Calculated properties

At the r2SCAN+rVV10 level, γ-polytype InSe (R3m) where Ge occupies 2% of the In sites, dopant density 3.4 × 10²⁰ cm⁻³ (bulk layered crystal, periodic array of neutral dopants, site beside 3 Se and 1 In (in its layer's upper half, along z), at the undoped r2SCAN+rVV10 lattice, site symmetry 3m) (remark: not checked against measurements; another form is close in energy, and other methods may prefer it) shows an avg. NN bond length at the Ge atom of 2.618 Å, a smallest first-neighbour distance around germanium of 2.543 Å, a longest bond distance from Ge to its first coordination shell of 2.841 Å, a shift of Ge away from its nominal lattice site of 0.11 Å, a net magnetisation per impurity atom of 0.93 μ_B and an average nearest-neighbor distance of the replaced atom in the undoped crystal of 2.680 Å.